Computed values

GaRbTe₂ [No. 140] was studied in r2SCAN+rVV10, where its cell volume per atom equals 33.5 Å^3/atom.
scrutinyite (O₂Pb) was studied in r2SCAN+rVV10, where its crystallographic density Dx equals 9.79 g cm⁻³, its decomposition energy (negative if stable) equals -56 meV/atom, its cohesive energy equals 3.96 eV atom⁻¹ and its DOS at EF equals 0.02 per eV per atom. When it is measured, the density is 9530 kg/m³ (α). When O2Pb (rutile, P42/mnm) is measured, the cohesive energy is 232.3 kcal/mol.
Within r²SCAN, the (001) surface of ZrCuGe2 [P4/nmm] is found to have a vacuum work function of 4.88 eV.
Within r²SCAN, CoMn₅V₄ [No. 10] is found to have a site magnetic moment (max.) of 3.08 Bohr magnetons, a saturation magnetic polarisation Js of 0.00 T and a spin polarization ratio at the Fermi energy (absolute value) of 0.00 %.
Within r2SCAN+rVV10, the Cs₂Ge₂O₇Si(010) surface [No. 9] is found to have a surface energy per unit area of 0.37 J m⁻².
Within r2SCAN+rVV10, AsHfPSc [No. 194] is found to have a magnetization M of 0.00 μ_B/atom.
Within r²SCAN, NbZn2Al [P3m1] is found to have a crystallographic density Dx of 6.86 g cm⁻³, a decomposition energy (negative if stable) of 176 meV/atom, a cohesive energy of 3.39 eV atom⁻¹ and a DOS at EF of 0.50 per eV per atom.
Within r²SCAN, MgIn10Se10S6 [R3m] is found to have a shallow-donor binding energy in the hydrogenic effective-mass approximation of 6.9 meV, an effective Bohr radius of a hydrogenic donor of 73.3 Å and a static relative permittivity εr screening a point charge of 14.3.
Ag₂₄FO₃₁Sb₇Tc [No. 1] was studied in r²SCAN (remark: the magnetic order is undecided), where its site magnetic moment (max.) equals 1.58 Bohr magnetons, its saturation magnetic polarisation Js equals 0.04 T and its lowest energy among non-FM spin configurations, referenced to FM equals 0.0 meV per magnetic atom.
ordered In₁.₅Al₀.₅O₃ [No. 206] was studied in r²SCAN, where its bulk modulus equals 181 GPa.
Within r²SCAN, the Al₄Co₃Mn(101̄1) surface [No. 166] is found to have a vacuum work function of 3.80 eV.
Within r2SCAN+rVV10, LaNi₃ [No. 51] is found to have a heat of formation of -0.21 eV atom⁻¹. When LaNi3 (R-3m) is measured, the formation enthalpy is -0.218 eV/atom.